First-principles data

Within DFT (PBEsol), Ag1 B1 Se2 (space group C2/m) is found to have a formation energy of -0.07 eV/atom.
ordered K<sub>0.5</sub>Cs<sub>0.5</sub>AlSi (space group P4mm) was studied in DFT-LDA, where its formation energy equals -0.14 eV/atom.
Within vdW-DF3-opt1, V2TaNbC4 (space group Pmm2) is found to have a formation energy of -0.58 eV/atom.
Within MS-B86bl, V6GeSn5 (space group P3m1) (remark: doubtful: it includes the strain energy of another functional's geometry) is found to have a formation energy of 0.76 eV/atom.
Within AM05, ordered Cs<sub>0.5</sub>K<sub>0.5</sub>H (space group R3m) (remark: doubtful: it includes the strain energy of another functional's geometry) is found to have a formation energy of -0.12 eV/atom.
Within r²SCAN+SOC, TaAs (tantalum arsenide) (space group I4<sub>1</sub>md) (remark: doubtful: it includes the strain energy of another functional's geometry) is found to have a formation energy of -0.63 eV/atom.
Within DFT (PBEsol), intermetallic Ba<sub>2</sub>MgIn<sub>3</sub> (space group Cm) is found to have a formation energy of -0.45 eV/atom.
Within HSE06+D3(BJ), WHfS<sub>4</sub> (tungsten hafnium sulfide) (space group P-6m2) is found to have a formation energy of -1.23 eV/atom.